DFT results

r2SCAN+SOC predicts that the (100) surface of Nb6Mo [C2/m] (15.3 Å film) has a work function Φ of 3.92 eV.
HSE03 gives Sr2Pt4Zn3Ga [#21] an electronic density of states near the Fermi level (within about 0.4 eV) of 0.294 states/eV per atom.
PET-OMat-S (machine-learned potential) gives LaAu3Al3 [#59] a heat of formation of -0.70 eV/atom.
GGA-PBEsol predicts that CaScTiPt2 [#119] has an electronic density of states near the Fermi level (within about 0.4 eV) of 0.769 states/eV per atom.
GGA-PBEsol predicts that a neutral Sb vacancy (site 3 of 7) in In2Ga5Sb7 [P1] (28-atom cell) has a theoretical ε(lowest unoccupied) − ε(highest occupied) of 0.000 eV.
HSE06 hybrid DFT gives the (100) facet of Rh3Al [#139] (3.8-Å-thick slab) a theoretical band gap of 0.00 eV.
r2SCAN meta-GGA gives a cadmium atom occupying an indium lattice site (Cd(In)) in SrAu2In [#166] (substituted fraction x = 1/8) a length of lattice vector a of 4.760 angstrom, a unit-cell parameter c of 15.48 angstrom, a ⟨d_NN⟩ (dopant site, 6-fold coordination) of 2.826 angstrom and a relative change in volume per atom of -0.266 %.
r2SCAN meta-GGA predicts that the (001) surface of SbP5 [P21/m] (16.3 Å film) has a work function Φ of 4.84 eV.